Computed values

Crystal & Space group & System & Functional & Remark & Result & measured \\
\hline
TiSi2O6 & C2/c & - & GGA-PBEsol & - & electron effective mass 7.50 electron masses & - \\
LuNbS6 & - & two-dimensional crystal, εyy = +3%, other strain components zero, y in-plane and ⊥ shortest lattice vector & GGA-PBE & - & theoretical band gap 0.00 eV & - \\
ZrSb2 & Fddd & -2.25% biaxial strain in the (100) plane & MACE-MPA-0 (machine-learned potential) & - & energy relative to the unstrained cell 14.08 meV/atom; mean in-plane stress, positive in tension -4.514 GPa & - \\
K2GeWF12 & Cmmm & - & PET-MAD-S 1.6 (machine-learned potential) & - & formation energy -2.91 eV per atom & - \\
MgSc2SnO6 & Imm2 & - & LAK & - & electron effective mass 0.44 electron masses & - \\
MnFePdNi5 & Amm2 & ε_biax = -1.5% in the (001) plane & GGA-PBE & - & volume 11.7 Å³ per atom & - \\
Ca4Fe2NiC5 & C2/m & - & GGA-PBE & - & largest spin moment on one atom 1.720 μB & - \\
Na4SrTe2F2 & P4/mmm & - & PBE+D3(BJ) & - & hole mass (harmonic mean over directions) 0.987 m_e & - \\
ordered PbSn0.5Ge0.5 & P-4m2 & - & LDA & - & volume 32.1 Å³ per atom & - \\
WMo2C3 & P-6m2 & at 9 GPa & GGA-PBE & - & volume 10.2 Å³ per atom & - \\
HfSTe & P63mc & on the lattice of MoSTe & LDA & - & theoretical band gap 0.00 eV & - \\
zirconium mononitride & P63/mmc & - & GGA-PBEsol & - & lattice constant a 3.165 Å; lattice constant c 5.441 Å; density 7.404 g/cm³; mean distance to the nearest neighbour 2.278 Å; shortest distance from Zr to its first shell of neighbours 2.278 Å; longest distance from Zr to its first shell of neighbours 2.278 Å & ZrN (phase not stated): density = 7.09 g/cm³ (cubic) \\
Sc2YN3 & I4/mmm & - & PET-OMat-S (machine-learned potential) & - & lowest optical phonon at the zone centre (negative if imaginary) 110.0 cm⁻¹ & - \\
ordered W0.5Mo0.5OS & P-6m2 & ε_biax = +2% in the (0001) plane & GGA-PBE & - & density of states within about 0.2 eV of the Fermi level 0.139 states/eV per atom & - \\
SnIn2ZrO6 & R32 & - & GGA-PBE & - & theoretical band gap 1.26 eV & - \\
Li12Bi4SO11 & Amm2 & - & MACE-MPA-0 (machine-learned potential) & without LO-TO splitting & highest zone-center phonon 584 cm⁻¹ & - \\
CaH12O6Br2 & P321 & -0.5% uniaxial strain parallel to [0001] & HSE06@PBE & - & theoretical band gap 5.45 eV & - \\
ordered Cd0.75Zn0.25O & Imm2 & - & GGA-PBE & - & density 6.444 g/cm³; mean distance to the nearest neighbour 2.179 Å; lattice constant a 3.817 Å; lattice constant b 9.518 Å; lattice constant c 6.619 Å; mean distance from the Cd site to its 5 nearest neighbours 2.312 Å & - \\
2H-aluminium phosphide & - & - & r2SCAN+D3(BJ) & - & volume 20.3 Å³ per atom & - \\
ordered AlSe0.75S0.25 & P3m1 & - & PBE+D3(BJ) & - & lowest optical phonon at the zone centre (negative if imaginary) 22.19 cm⁻¹; mean electronic relative permittivity 6.612 & - \\
Ga2PAs & P-4m2 & - & r²SCAN & - & volume 21.5 Å³ per atom & - \\
V4CoSb2 & I4/mcm & - & GGA-PBE & - & magnetic moment 0.02 μB per atom & - \\
ordered AlP0.4As0.4Sb0.2 & R3m & - & MACE-MPA-0+D3(BJ) (machine-learned potential) & - & elastic constant C44 31.25 GPa & - \\
KMnSiO4 & P1 & - & PBE+U & - & volume 15.5 Å³ per atom & - \\